Simulation summary

Q: What does HSE06+D3 give for carbon diselenide (space group P4₂/mnm) (P = 3 GPa, starting from P41212)?
A: The enthalpy relative to the P42/mnm structure is 0.19 meV/atom.